First-principles data

compound & space group & system & theory & remark & result \\
\hline
fluorinated wurtzite ZnO(10-10), with 11.9 F per nm² & - & band of the antisymmetric Zn-F stretch of F bonded to two Zn (mixed with the antisymmetric Zn-O stretch of O bonded to four Zn; the lower in wavenumber of 2 such; 4 modes per cell), 1.3 nm² cell & r²SCAN+rVV10 & such values missed their lab check in r2SCAN+rVV10; less sure, as it couples to atoms that were held & intensity-weighted band center in the harmonic approximation 345 cm⁻¹ \\
Q³ α-cristobalite SiO$_2$(101) surface (4.9 SiOH nm⁻²) & - & band of the bend of OH bonded to Si (mixed with the motion of the slab's own bonds; Si-O stretch of OH bonded to Si; 2 modes per cell) at the reacting site before the step O-H* + RuCp2 → O-Ru(C5H5)* + CpH, 1.6 nm² cell & r²SCAN+rVV10 & such values missed their lab check in r2SCAN+rVV10 & intensity-weighted band center in the harmonic approximation 982 cm⁻¹; harmonic wavenumber after deuteration (H → D) 770 cm⁻¹ \\
a-Si$_2$N$_2$O surface (1.7 NH$_2$ nm⁻², 3.4 OH nm⁻², 3.4 NH nm⁻²) & - & band of the O-H stretch of hydrogen-bonded OH bonded to Si (the higher in wavenumber of 2 such; one mode per cell), 1.2 nm² cell & GGA-PBEsol & such values missed their lab check in r2SCAN+rVV10; one small patch, and a learned potential made the glass & harmonic vibrational frequency 3432 cm⁻¹ \\
Si(100)-2×1 saturated with one OH and one H per dimer (OH groups aligned on one side of the row) & - & band of the antisymmetric deformation of CH3 bonded to N (mixed with the antisymmetric deformation of CH3 bonded to C; the lower in wavenumber of 2 such; 3 modes per cell) at the reacting site after the step O-H* + Hf(NEtMe)4 → O-Hf(NEtMe)3* + HNEtMe, 1.2 nm² cell & GGA-PBEsol & the product may have lower forms & intensity-weighted band center in the harmonic approximation 1375 cm⁻¹ \\
hydroxylated (-111) surface of monoclinic HfO$_2$ with 2.3 terminal OH/nm² and 2.3 bridging OH/nm² & - & band of the O-H stretch of hydrogen-bonded OH bonded to two Hf (the lower in wavenumber of 2 such; one mode per cell) at the reacting site after the step O-H* + Hf(OMe)4 → O-Hf(OMe)3* + MeOH, 1.3 nm² cell & GGA-PBEsol & such values missed their lab check in r2SCAN+rVV10; the product may have lower forms & harmonic vibrational frequency 2844 cm⁻¹ \\
pristine Ru(0001) & - & band of the in-plane vibration of H bonded to three Ru (the lower in wavenumber of 2 such; one mode per cell) at the reacting site before the step NMe2* + H* → HNMe2 (earlier: HNMe2 dissociates at a bond to H), 1.0 nm² cell & r²SCAN+rVV10 & such values missed their lab check in r2SCAN+rVV10 & harmonic vibrational frequency 783 cm⁻¹; harmonic wavenumber after deuteration (H → D) 554 cm⁻¹ \\
4H-SiC & P63mc & interstitial C next to interstitial N, 4H polytype, charge -1, C1 symmetry, local vibrational mode: the 4th highest of 7 & r²SCAN & may lie within the host's longitudinal optical band & harmonic frequency 998 cm⁻¹; ω$_{harm}$ (¹²C → ¹³C at the defect's C) 993 cm⁻¹; harmonic wavenumber (¹³C in place of ¹²C at a nearby C) 986 cm-1 \\
beta-Ga$_2$O$_3$ & - & vacancy–nitrogen complex (VGa–NO), charge +3, at a 4-fold site of Ga and a 3-fold site of O, C1 but nearly Cs symmetry, local vibrational mode: the 3rd highest of 3, mostly of atoms other than the defect's N & HSE06 at r²SCAN's lattice & its lab check passed, but had no case like this; the defect's name may not fit its relaxed structure & harmonic frequency 986 cm⁻¹ \\
β-Si$_3$N$_4$(0001) surface terminated with 6.0 NH$_2$ and 6.0 NH per nm² & - & band of the rock of CH3 bonded to Si (the highest in wavenumber of 3 such; 2 modes per cell) at the reacting site after the step N-H* + SiMe3Cl → N-SiMe2Cl* + CH4, 1.5 nm² cell & GGA-PBEsol & such values missed their lab check in r2SCAN+rVV10; the product may have lower forms & intensity-weighted band center in the harmonic approximation 816 cm⁻¹ \\
GaN(0001), with three Cl for every four top Ga atoms & - & band of the Ga-Cl stretch of Cl bonded to Ga (mixed with the motion of the slab's own bonds; 3 modes per cell), 1.0 nm² cell & r²SCAN+rVV10 & the slab has an unscreened polarization field; less sure, as it couples to atoms that were held & intensity-weighted band center in the harmonic approximation 406 cm⁻¹ \\
hydroxylated (-111)-oriented monoclinic ZrO$_2$ surface with 4.5 × 10¹⁴ bridging OH/cm² & - & band of the antisymmetric Mo-O stretch of O bonded to Mo and Zr (2 modes per cell) at the reacting site after the step O-H* + MoO2Cl2 → O-MoO2Cl* + HCl, 1.3 nm² cell & r²SCAN+rVV10 & such values missed their lab check in r2SCAN+rVV10; the product may have lower forms & intensity-weighted band center in the harmonic approximation 824 cm⁻¹; harmonic wavenumber after deuteration (H → D) 822 cm⁻¹ \\
gaseous PHF2 & - & name: difluorophosphine & ωB97X-D3(BJ) & - & harmonic wave number ν̃ of vibration 1 of 6 in order of increasing energy 356 cm⁻¹; harmonic wave number ν̃ of vibration 2 of 6 in order of increasing energy 854 cm⁻¹; harmonic wave number ν̃ of vibration 3 of 6 in order of increasing energy 861 cm⁻¹; harmonic wave number ν̃ of vibration 4 of 6 in order of increasing energy 983 cm⁻¹; harmonic wave number ν̃ of vibration 5 of 6 in order of increasing energy 1030 cm⁻¹; harmonic wave number ν̃ of vibration 6 of 6 in order of increasing energy 2357 cm⁻¹ \\
(10-10) surface of AlN with one NH$_2$ group bonded to each outermost aluminum and one hydrogen atom to each outermost nitrogen & - & band of the symmetric C-H stretch of CH3 bonded to Si (3 modes per cell) at the reacting site after the step N-H* + SiMe3(NMe2) → N-SiMe3* + HNMe2, 0.9 nm² cell & r²SCAN+rVV10 & the product may have lower forms & intensity-weighted band center in the harmonic approximation 3001 cm⁻¹; anharmonic frequency (Morse estimate) 2872 cm⁻¹; harmonic wavenumber after deuteration (H → D) 2156 cm⁻¹ \\
gaseous IrO2I⁻ & - & doublet, anion of: iododioxoiridium & ωB97X-D3(BJ) & - & harmonic wave number ν̃ of vibration 1 of 6 in order of increasing energy 127 cm⁻¹; harmonic wave number ν̃ of vibration 2 of 6 in order of increasing energy 146 cm⁻¹; harmonic wave number ν̃ of vibration 3 of 6 in order of increasing energy 193 cm⁻¹; harmonic wave number ν̃ of vibration 4 of 6 in order of increasing energy 277 cm⁻¹; harmonic wave number ν̃ of vibration 5 of 6 in order of increasing energy 904 cm⁻¹; harmonic wave number ν̃ of vibration 6 of 6 in order of increasing energy 987 cm⁻¹ \\
pristine Cu(111) & - & band of the C-C stretch of CH3 bonded to C (mixed with the rock of CH3 bonded to C; skeletal bend at S bonded to C and two Cu; one mode per cell) at the reacting site after the step EtSH → SEt* + H* (EtSH dissociates at a bond to H), 0.9 nm² cell & r²SCAN+rVV10 & such values missed their lab check in r2SCAN+rVV10; the product may have lower forms & harmonic vibrational frequency 1060 cm⁻¹; harmonic wavenumber after deuteration (H → D) 897 cm⁻¹ \\
H-covered Ge(001)-2×1, with its top layer of Si & - & band of the Si-H stretch of SiH2 bonded to two Ge (4 modes per cell) at the reacting site before the step H* + H* → H2(g) (with both atoms from the first of two neighbouring top atoms that aren't dimerised (SiH-H and SiH-H); each site atom also has an outer H), 2.6 nm² cell & r²SCAN+rVV10 & - & intensity-weighted band center in the harmonic approximation 2169 cm⁻¹; anharmonic frequency (Morse estimate) 2090 cm⁻¹; harmonic wavenumber after deuteration (H → D) 1559 cm⁻¹ \\
alpha-Al2O3 & R-3c & C on Al's site next to interstitial H, charge +2, C1 symmetry, local vibrational mode: the 3rd highest of 6 & r²SCAN & its lab check passed, but had no case like this; may depend on the cell's size and k-points & harmonic frequency 1475 cm⁻¹; ω$_{harm}$ (¹²C → ¹³C at the defect's C) 1433 cm⁻¹; harmonic wavenumber after ¹⁶O → ¹⁸O isotopic substitution of one oxygen atom 1.29 Å from the defect's carbon 1463 cm⁻¹ \\
gaseous CoClBr⁺ & - & quintet, cation of: bromochlorocobalt & ωB97X-D3(BJ) & - & harmonic wave number ν̃ of vibration 1 of 4 in order of increasing energy 34 cm⁻¹; harmonic wave number ν̃ of vibration 2 of 4 in order of increasing energy 54 cm⁻¹; harmonic wave number ν̃ of vibration 3 of 4 in order of increasing energy 207 cm⁻¹; harmonic wave number ν̃ of vibration 4 of 4 in order of increasing energy 530 cm⁻¹ \\
gaseous RhCl3⁺ & - & quartet, cation of: rhodium trichloride & ωB97X-D3(BJ) & a ground state's spin is unsure & harmonic wave number ν̃ of vibration 1 of 6 in order of increasing energy 92 cm⁻¹; harmonic wave number ν̃ of vibration 2 of 6 in order of increasing energy 108 cm⁻¹; harmonic wave number ν̃ of vibration 3 of 6 in order of increasing energy 119 cm⁻¹; harmonic wave number ν̃ of vibration 4 of 6 in order of increasing energy 433 cm⁻¹; harmonic wave number ν̃ of vibration 5 of 6 in order of increasing energy 477 cm⁻¹; harmonic wave number ν̃ of vibration 6 of 6 in order of increasing energy 499 cm⁻¹ \\
zinc-blende GaAs & - & silicon–sulfur complex (SiAs–SAs), charge 0, Cs symmetry, local vibrational mode: the 3rd highest of 3, mainly a stretch of Ga-Si & HSE06 at r²SCAN's lattice & - & harmonic vibrational frequency (64-site supercell, single k-point) 389 cm⁻¹ \\
gaseous IF2⁻ & - & singlet, anion of: iodine difluoride & ωB97X-D3(BJ) & - & harmonic wave number ν̃ of vibration 1 of 4 in order of increasing energy 192 cm⁻¹; harmonic wave number ν̃ of vibration 2 of 4 in order of increasing energy 192 cm⁻¹; harmonic wave number ν̃ of vibration 3 of 4 in order of increasing energy 408 cm⁻¹; harmonic wave number ν̃ of vibration 4 of 4 in order of increasing energy 446 cm⁻¹ \\